Crystal, Case, Theory, Result
wz-AlN with a cation-site Sc concentration of 25%, "(0001) film at +3% biaxial strain, one quasi-random Al36Sc12N48 cell, uniform polarization reversal through the layered hexagonal structure", r2SCAN+rVV10, "P_sp (half the switching charge along c) 96.6 μC/cm2; mean anion displacement between the two polarization states, relative to the cations 0.890 Å; path-averaged effective charge of an anion -3.11 e"
wz-AlN with a cation-site Ga concentration of 50%, "stress-free, one quasi-random Al24Ga24N48 cell, uniform polarization reversal through the layered hexagonal structure", DFT (LDA), P_sp (half the switching charge along c) 137.4 μC/cm2
wz-Al0.75Sc0.25N with a cation-site B concentration of 4.17%, "stress-free, one quasi-random Al34Sc12B2N48 cell, uniform polarization reversal through the layered hexagonal structure", DFT-r2SCAN, P_sp (half the switching charge along c) 117.5 μC/cm2
wz-AlN with a cation-site Y concentration of 16.7%, "(0001) film at -1% biaxial strain, one quasi-random Al40Y8N48 cell, uniform polarization reversal through the layered hexagonal structure", DFT (LDA), P_sp (half the switching charge along c) 126.5 μC/cm2
wz-Al0.75Sc0.25N with a cation-site Ga concentration of 33.3%, "stress-free, one quasi-random Al20Ga16Sc12N48 cell, uniform polarization reversal through the layered hexagonal structure", DFT (LDA), P_sp (half the switching charge along c) 121.7 μC/cm2
wz-Ga0.75Sc0.25N with a cation-site Al concentration of 33.3%, "stress-free, one quasi-random Ga20Al16Sc12N48 cell, uniform polarization reversal through the layered hexagonal structure", DFT-PBEsol, P_sp (half the switching charge along c) 119.7 μC/cm2
wz-GaN with a cation-site Sc concentration of 41.7%, "(0001) film at -3% biaxial strain, one quasi-random Ga28Sc20N48 cell, uniform polarization reversal through the layered hexagonal structure", r2SCAN+rVV10, "P_sp (half the switching charge along c) 127.4 μC/cm2; mean anion displacement between the two polarization states, relative to the cations 1.335 Å; path-averaged effective charge of an anion -2.89 e"
wurtzite AlN with a B cation site fraction of 25% and every dopant column along c fully occupied, "stress-free, Al36B12N48 cell, uniform polarization reversal through the layered hexagonal structure", DFT-PBEsol, P_sp (half the switching charge along c) 144.3 μC/cm2